| formula | symmetry | functional | elastic stiffness constant C13 [GPa] | elastic stiffness constant C33 [GPa] | elastic stiffness constant C44 [GPa] | isotropically averaged Drude plasma energy [eV] | bare in-plane plasma frequency ωp,ab [eV] | c-axis Drude plasma frequency [eV] |
|---|---|---|---|---|---|---|---|---|
| tetragonal Hf2RuRh | P4/mmm | DFT (PBEsol) | 173.0 | 255.7 | 72.05 | 5.245 | 5.204 | 5.327 |